First-principles data

## otherwise H-covered Si(001)-2×1, band of the Ge-B stretch of BH2 bonded to Ge and Si (mixed with the Si-B stretch of BH2 bonded to Ge and Si; motion of the slab's own bonds; one mode per cell) at the reacting site after the step B2H6(g) → BH3* + BH3(g) (at the two atoms of one dimer (bare Si and bare Ge)), 2.4 nm² cell
rev-vdW-DF2 results
remark: not checked against measurements; the product may have lower forms
out-of-plane IR intensity per cell: 0.4 km/mol

## α-cristobalite SiO2(101) surface with 4.9 single silanol groups per nm², band of the symmetric C-H stretch of CH3 bonded to In (2 modes per cell) at the reacting site after the step O-H* + InMe3 → O-InMe2* + CH4, 1.6 nm² per periodic cell
DFT-PBEsol results
remark: not checked against measurements; the product may have lower forms; rough, from few k-points
in-plane infrared intensity Ix + Iy per cell: 7.9 km/mol